Calculated properties

| compound | functional | remark | Γ_hop per path in the easiest direction at 25 °C [s⁻¹] | Γ_hop per path in the easiest direction at 100 °C [s⁻¹] | Γ_hop per path in the easiest direction at 250 °C [s⁻¹] | Γ_hop per path in the easiest direction at 400 °C [s⁻¹] |
|---|---|---|---|---|---|---|
| isolated Co adatom on Ru(0001) covered with 0.25 ML of C | transition-state theory on r2SCAN+rVV10 | not checked against measurements; the added element's arrangement is assumed | 120000 | 4e+06 | 2.1e+08 | 1.9e+09 |
| single Ru adatom on Cu(100) with Pt in a quarter of its top layer | transition-state theory on r2SCAN+rVV10 | not checked against measurements; the adatom is metastable, as it's lower once it enters or rearranges the surface; the added element's arrangement is assumed | 0.36 | 150 | 140000 | 6.6e+06 |